First-principles data

ZrN (Fm-3m), in tension along [211], other stresses relaxed by r2SCAN meta-GGA -> lowest phonon frequency at 15% tensile strain (small-supercell wavevectors, translational modes excluded, negative if imaginary) 1.66 THz
Pd2Al3 (P-3m1, #164), D513 structure, in shear on (11-20) along [0001], other stresses relaxed by r2SCAN meta-GGA (remark: the indices depend on the axes' setting, which may be turned 180° about c from the usual one) -> frequency of the softest non-translational phonon mode in a small supercell under 17.5% shear strain (negative values denote imaginary modes) 1.74 THz